{"formula": "Sr3Si5", "sg": "P-62m", "xc": "PBEsol", "bulk modulus [GPa]": 49}
{"formula": "KLiS", "sg": "P-6m2", "xc": "PET-MAD-S 1.6+D3(BJ) (machine-learned potential)", "bulk modulus [GPa]": 30}
{"formula": "Be2Cd2ZnHgS6", "sg": "Cm", "xc": "PBEsol", "bulk modulus [GPa]": 69}
{"formula": "trigonal Ta₂TiCo₉", "sg": "P3̄m1", "xc": "PBEsol", "bulk modulus [GPa]": 263}
{"formula": "cubic Cu₃SbS₄", "sg": "P4̄3m", "xc": "PBEsol", "bulk modulus [GPa]": 82}
{"formula": "monoclinic NaInS₂", "sg": "C2", "xc": "PBEsol", "bulk modulus [GPa]": 36}
{"formula": "cubic CsRbTe", "sg": "F4̄3m", "xc": "WC", "bulk modulus [GPa]": 13}
{"formula": "monoclinic Ca₂LuWO₆", "sg": "C2/m", "xc": "PBEsol", "bulk modulus [GPa]": 160}